When Ba4Ti4P7N (I-42m) is calculated with HSE (remark: doubtful: it includes the strain energy of another functional's geometry), the excess enthalpy over a mechanical mixture of P4/nmm BaTiN$_2$ and P4/nmm BaTiP$_2$ is 50.61 meV per atom. We ran LDA on TiBaPN (#129) (remark: doubtful: it includes the strain energy of another functional's geometry) and found that its excess enthalpy over a mechanical mixture of P4/nmm BaTiN$_2$ and P4/nmm BaTiP$_2$ is 127.2 meV per atom.